According to r²SCAN+SOC, Nb8AsP7 [Cmm2] (+1.6% biaxial strain in the (010) plane, other dimensions held) has a mean density of states in a window of roughly ±0.4 eV centred on EF of 0.244 states/eV per atom, a strain energy Es of 10.65 meV/atom and an average in-plane normal stress (+ tensile, − compressive) of 6.338 GPa.
According to SCAN+rVV10, trigonal Sn2SSe2Te [P3m1] has a mean density of states in a window of roughly ±0.2 eV centred on EF of 0.210 states/eV per atom.
At the rMS-RPBEl level, orthorhombic GaAlIn2NSb3 [Pmm2] (remark: doubtful: the cell and its end members may not have kept one structure) shows a mixing energy relative to In2Al2NSb3 and In2Ga2NSb3 in the Pmm2 structure of 39.50 meV/atom.
At the DFT (PBEsol) level, cubic CdNaAs [F-43m] shows an enthalpy of formation of -0.32 eV atom⁻¹.
At the DFT-LDA level, LiCuF2 [R-3m] (remark: doubtful: it includes the strain energy of another functional's geometry) shows an enthalpy of formation of -2.13 eV atom⁻¹.
At the DFT (PBEsol) level, trigonal CuAuLu2Ge2 [P3m1] shows a lowest optical phonon frequency at Γ (imaginary shown as negative) of 84.92 cm-1.
At the r2SCAN meta-GGA level, monoclinic PbCs2Br4 [C2/m] (remark: doubtful) shows a hole eff. mass (directional harmonic avg.) of 1.928 mₑ.
According to r2SCAN meta-GGA, orthorhombic AlIn3P3As [Amm2] (ε_biax = -1.2% in the (010) plane) has a calculated Eg (direct) of 1.393 eV.
According to MACE-MPA-0 (machine-learned potential), VW3 [Immm] has a G_VRH of 120.8 GPa, a Young's modulus (Voigt–Reuss–Hill average) of 323.4 GPa, an energy difference ΔE with respect to the Fm-3m phase of 3.45 meV/atom, a VRH Poisson's ratio of 0.338, a longitudinal wave velocity of the polycrystalline aggregate of 5.538 km s⁻¹ and an isotropic aggregate VS of 2.738 km s⁻¹.
According to MS-PBEl, Mg2CdZn2Se5 [I-4m2] has an enthalpy of formation of -0.89 eV atom⁻¹.
According to HSE06 hybrid DFT, rhombohedral CuAg2Sr [R3m] has a calculated band gap of 0.00 eV.
At the GFN1-xTB (tight binding) level, trigonal CV2 [P-3m1] ([0001]–[1-100] shear strain: +3.6%) shows a lowest optical phonon frequency at Γ (imaginary shown as negative) of 148.2 cm-1.